Computed values

| formula | symmetry | case | method | remark | λ | electronic mean free path at T = 300 K [nm] |
|---|---|---|---|---|---|---|
| cubic MgTiAuAg | F-43m, cubic | - | r²SCAN | - | 0.324 | 5.407 |
| cubic Nb6VPt | Pm-3, cubic | - | r²SCAN | doubtful | 1.003 | 1.479 |
| orthorhombic Y2Pt2Ag | Immm, orthorhombic | in the Y2Pt2Cu lattice | r²SCAN | - | 0.318 | 7.367 |
| orthorhombic VNbN2 | Pmm2, orthorhombic | - | PBEsol | doubtful | 0.097 | 25.93 |
| orthorhombic Sc2TiN | Immm, orthorhombic | in the Sc2ZrN lattice | PBEsol | - | 0.434 | 2.785 |
| orthorhombic V4C3 | Cmmm, orthorhombic | - | r²SCAN | - | 0.495 | 3.967 |
| ScRu2Ga | Fm-3m | - | r²SCAN | - | 0.858 | 2.325 |
| orthorhombic CaLaPdAu | Amm2, orthorhombic | - | r²SCAN | - | 0.360 | 6.368 |
| HfTiSi2 | Amm2 | - | PBEsol | - | 0.148 | 17.47 |
| orthorhombic LaZnAl | Ima2, orthorhombic | - | PBEsol | doubtful | 0.266 | 7.920 |
| orthorhombic Ta2CSi | Pmn21, orthorhombic | - | r²SCAN | - | 0.416 | 5.713 |
| cubic Mg2AuAg | Fm-3m, cubic | - | PBEsol | - | 0.269 | 21.90 |
| monoclinic Y2Cu3Ga | Cm, monoclinic | - | r²SCAN | - | 0.532 | 3.966 |
| orthorhombic Zn3Al5 | Cmmm, orthorhombic | - | r²SCAN | - | 0.492 | 15.71 |
| monoclinic ordered Nb0.5Ta0.5Al3 | C2/m, monoclinic | - | PBEsol | doubtful | 0.104 | 36.19 |
| Mo5Al | Cmmm | on the lattice of Nb5Al | PBEsol | - | 0.813 | 2.098 |